Simulation summary

[hybrid DFT (HSE06)] Cd2Zn3S4Se in R3m, at 1 GPa: calculated direct gap Eg,dir = 2.386 eV
[MACE-MPA-0 (machine-learned potential)] trigonal Al1 N6 Nb4 V1 in P3m1, no. 156: compression modulus = 278 GPa
[PBE+D3(BJ)] monoclinic Mo2 Se3 Te5 W2 in Pm, no. 6, (001)-plane biaxial strain: +1.5%: electronic DOS in a window of about ±0.4 eV centered on the Fermi energy = 0.320 states/eV per atom, strain energy = 5.709 meV/atom, half-trace of the in-plane stress tensor (compression negative) = 2.579 GPa
[DFT (r2SCAN)] cubic Li8 O1 S3 in Pm-3m, no. 221, biaxially strained by +2.25% in the (001) plane, cell otherwise fixed: me* = 0.47 m0